[r2SCAN+rVV10] CuInP2S6-type monolayer of CuBiP2Se6 in its polar form, the polar form is taken with its dipole pointing up, in an applied vertical field D/ε0, positive upward, atoms held fixed, steps are vacuum above minus below, without the applied field's own drop (remark: not checked against measurements): electrostatic potential step Δφ at -2 V/nm = -831.4 mV, electrostatic potential step Δφ at -1 V/nm = -270.8 mV, electrostatic potential step Δφ at -0.4 V/nm = 65.5 mV, electrostatic potential step Δφ at 0 V/nm = 289.7 mV, electrostatic potential step Δφ at 0.4 V/nm = 513.9 mV, electrostatic potential step Δφ at 1 V/nm = 850.2 mV